DFT results

optPBE-vdW run on O6 Ra2 Sc1 W1 in #225, neutral Ra vacancy (V_Ra), vs. pure elements, 40 atoms/cell (remark: doubtful: it includes the strain energy of another functional's geometry) finished: ΔE_f = 2.91 eV
OFR2 run on Mg1 Sc1 Y2 in #99, neutral interstitial Mg (Mg_i), vs. pure elements, 32 atoms/cell (remark: doubtful: it includes the strain energy of another functional's geometry) finished: ΔE_f = 1.45 eV
DFT-LDA run on Co4 Cu3 Ni1 in #166, neutral Ni vacancy (V_Ni), vs. pure elements, 32 atoms/cell (remark: doubtful: it includes the strain energy of another functional's geometry) finished: ΔE_f = 1.84 eV
PET-OMat-S (machine-learned potential) run on Ni5Ge3 in P63/mcm, neutral Ni vacancy (5-fold site), 32-atom cell, Ni-rich finished: ΔE_f = 0.34 eV